Computed values

According to PET-OMat-S (machine-learned potential), AgCr4Te8Zn (space group F-43m) has a formation energy of -0.3 eV/atom.
According to DFT (PBEsol), Hf2Sc4CuAu (space group Pmmm) has an average volume per atom of 20 Å3/atom.
At the r2SCAN+D3(BJ) level, NbS3Te3Zr2 (space group P3m1) shows a DOS near E_F (about ±0.2 eV) of 0.526 states/eV per atom.
According to PBEsol+DMFT, AuGeRh2 (space group Fm-3m) has a largest persistent d-electron local moment in the paramagnet of 0.063 μ_B, a highest instantaneous on-site magnetic moment of the d electrons of 1.192 μ_B and a m*/m_band of 1.141.
At the hybrid DFT (HSE06) level, Br4PbTl2 (space group C2/m) (-3.6% uniaxial strain along [100], other dimensions held) shows a ⟨d_NN⟩ of 3.119 Å, a shortest Br–neighbor distance in the first coordination shell of 2.992 Å and a longest Br bond length in the first coordination shell of 3.705 Å.
At the MS1 level, AgAu2In (space group I4/mmm) shows a formation energy of -0.2 eV/atom.
At the DFT (r2SCAN) level, fluorite neptunium(IV) oxide shows a maximum site-projected spin moment of 2.694 μ_B.
At the hybrid DFT (HSE06) level, C2HfSiV3 (space group Cmcm) shows a DOS near E_F (about ±0.4 eV) of 0.385 states/eV per atom.
According to DFT (r2SCAN), CdCu2I4 (space group I-42m) has a conduction-band effective mass of 0.26 mₑ.
At the PBEsol+D3(BJ) level, Br2H2Si (space group C2/c) (at 6 GPa) shows an average volume per atom of 15 Å3/atom.
At the TASK level, Ga4Al3P2As5 (space group Imm2) shows a conduction-band effective mass of 0.26 mₑ.
At the hybrid DFT (HSE06) level, thortveitite-type Sc2Ge2O7 (space group C2/m) shows a shortest Sc–neighbor distance in the first coordination shell of 2.079 Å and a longest Sc bond length in the first coordination shell of 2.186 Å.